Simulation summary

We ran HSE06 ΔSCF on r2SCAN+rVV10 geometries on a surface Hf atom (bonded to 6 O and H; 1.6 Å below the adsorbate-free surface's top heavy atom) beside intact adsorbed SiHMe3 on hydroxylated monoclinic HfO2(-111), with 2.3 terminal OH and 2.3 bridging OH per nm² (coverage 0.76 per nm²) (remark: its lab check passed, but had no case like this; its calibration, in a metal, may not carry over; less sure for a transition metal in a compound) and found that its core-level Hf 4f7/2 binding energy (from the vacuum level of the adsorbate-free surface, calibrated to one measured line) is 21.53 eV.

We ran PBEsol ΔSCF on r2SCAN+rVV10 geometries on a Hf atom (in C4H11HfO3; bonded to 3 O, and to 2 O of the surface) of the adsorbed product of the step O-Hf(OEt)3* + H2O → O-Hf(OH)(OEt)2* + EtOH (earlier: Hf(OEt)4 monomer binds at O-H and loses OEt as EtOH) on α-cristobalite SiO2(101) with 4.9 single silanols per nm² (coverage 0.61 per nm²) (remark: its lab check passed, but had no case like this; its calibration, in a metal, may not carry over; the product may have lower forms; less sure for a transition metal in a compound) and found that its core-level Hf 4f7/2 binding energy (from the vacuum level of the adsorbate-free surface, calibrated to one measured line) is 21.91 eV.